Computed values

- PdNiGe2 [Pmn21], neutral Ni vacancy, cell size N_atoms = 32: GGA-PBEsol density of states within about 0.4 eV of the Fermi energy 0.317 states/eV per atom
- ScTaC2 [R-3m], O substituting for C, on 1 of 14 sublattice sites: GGA-PBE density of states within about 0.4 eV of the Fermi energy 0.154 states/eV per atom
- HfVB4 [Immm]: MS2 density of states within about 0.4 eV of the Fermi energy 0.346 states/eV per atom
- Sn6C5Ge [P3m1], Ga substituting for Sn (site 3 of 6), doped with 16.7% gallium: LDA density of states within about 0.4 eV of the Fermi energy 0.101 states/eV per atom
- rhombohedral Ni3C: r²SCAN density of states within about 0.4 eV of the Fermi energy 0.562 states/eV per atom
- Hf3W3Sb2 [R32], Ge substituting for Sb, doped with 12.5% germanium: GGA-PBEsol density of states within about 0.4 eV of the Fermi energy 0.572 states/eV per atom
- Ba10InAl10Bi [Pmm2]: r²SCAN density of states within about 0.4 eV of the Fermi energy 0.453 states/eV per atom
- HfAu2 [I4/mmm]: TPSS density of states within about 0.4 eV of the Fermi energy 0.436 states/eV per atom
- AuGa [Pnma], Si substituting for Ga, doped with 12.5% silicon: GGA-PBE (remark: doubtful: the k-mesh, or the interpolation on it, may be too coarse) density of states within about 0.4 eV of the Fermi energy 0.288 states/eV per atom
- ordered Ge0.5Si3Sn0.5C3 [Cm], neutral C vacancy (site 5 of 6), cell size N_atoms = 42: GGA-PBE density of states within about 0.4 eV of the Fermi energy 0.193 states/eV per atom
- Pt6Ge2Si [P31m], neutral antisite Si on the Pt sublattice (11-fold site), cell size N_atoms = 27: vdW-DF-cx density of states within about 0.4 eV of the Fermi energy 0.232 states/eV per atom
- B20 RhGe [P213], Sb substituting for Ge, 1 in 16: rev-vdW-DF2 density of states within about 0.4 eV of the Fermi energy 0.303 states/eV per atom
- stage-1 LiC6: r²SCAN density of states within about 0.4 eV of the Fermi energy 0.150 states/eV per atom
- delta-TiH2 [Fm-3m]: GGA-PBE (remark: doubtful: the average over energy may be far from the value at the Fermi level itself, and can even change the other way) density of states within about 0.4 eV of the Fermi energy 0.471 states/eV per atom
- VAl [P-6m2], neutral vanadium vacancy, cell size N_atoms = 36: GGA-PBEsol density of states within about 0.4 eV of the Fermi energy 0.804 states/eV per atom
- VMoGe4 [P21/m]: GGA-PBE density of states within about 0.4 eV of the Fermi energy 0.429 states/eV per atom
- NbCo3 [P63/mmc]: LDA (remark: doubtful: the average over energy may be far from the value at the Fermi level itself, and can even change the other way) density of states within about 0.4 eV of the Fermi energy 1.172 states/eV per atom
- NbSb2 [C2/m], W substituting for Nb, doped with 16.7% tungsten: GGA-PBE density of states within about 0.4 eV of the Fermi energy 0.314 states/eV per atom
- 2H-TaS2: GGA-PBE (remark: doubtful) density of states within about 0.4 eV of the Fermi energy 0.618 states/eV per atom
- Ge3C [P63mc], neutral interstitial C, cell size N_atoms = 32: PBE+D3 density of states within about 0.4 eV of the Fermi energy 0.233 states/eV per atom
- NaSn2As2 [C2/m]: GGA-PBE (remark: doubtful) density of states within about 0.4 eV of the Fermi energy 0.308 states/eV per atom
- NiAs-type NiBi [P63/mmc]: GGA-PBEsol density of states within about 0.4 eV of the Fermi energy 0.634 states/eV per atom
- InB2PAs2 [P3m1], Si substituting for B (next to 4 As), 1 in 8: r²SCAN density of states within about 0.4 eV of the Fermi energy 0.185 states/eV per atom
- Mo3VS8 [Pmm2]: r2SCAN+D3(BJ)-ATM+SOC density of states within about 0.4 eV of the Fermi energy 0.229 states/eV per atom
- Pt3Ge2 [Cmcm]: GGA-PBEsol density of states within about 0.4 eV of the Fermi energy 0.406 states/eV per atom
- ordered Hf0.5Zr0.5Br1.5Cl1.5 [P31m]: LDA (remark: doubtful) density of states within about 0.4 eV of the Fermi energy 0.337 states/eV per atom
- MoVS4 [P-6m2], Bi substituting for Mo, on 1 of 4 sublattice sites: GGA-PBE density of states within about 0.4 eV of the Fermi energy 0.481 states/eV per atom, near-EF spin polarization -18.59 %, net spin magnetic moment per cell 2.631 μ_B, highest spin magnetic moment among all atomic sites 0.660 μ_B
- ThAu2Al2 [P4/nmm], neutral antisite Au on the Th sublattice, cell size N_atoms = 30: GGA-PBEsol density of states within about 0.4 eV of the Fermi energy 0.440 states/eV per atom
- CuCr2Se4 [I41/amd], Al substituting for Cu, on 1 of 4 sublattice sites: GGA-PBE density of states within about 0.4 eV of the Fermi energy 0.251 states/eV per atom, near-EF spin polarization 72.81 %, net spin magnetic moment per cell 22.15 μ_B, highest spin magnetic moment among all atomic sites 2.920 μ_B
- Si2CGe [R3m], neutral antisite Ge on the Si sublattice (site 3 of 4), cell size N_atoms = 32: PBE+D3 density of states within about 0.4 eV of the Fermi energy 0.158 states/eV per atom
- ordered Hf0.75Ti0.25N [Cm]: GGA-PBE density of states within about 0.4 eV of the Fermi energy 0.292 states/eV per atom
- NbWS4 [P-6m2], neutral Li interstitial, cell size N_atoms = 24: vdW-DF-C09 (remark: doubtful) density of states within about 0.4 eV of the Fermi energy 0.286 states/eV per atom